## Ir (space group Fm3̄m, cubic), jump of one solute W atom into a neighboring Ir vacancy, jump vector (0, 0.5, 0.5) in fractional coordinates, jump length 2.72 Å
r2SCAN + a wind-force scattering model results
remark: this method missed its lab check; its sign is often wrong in transition metals
wind effective charge–resistivity product K for current along the hop direction (negative if the atom is pushed with the electrons): 163 μΩ-cm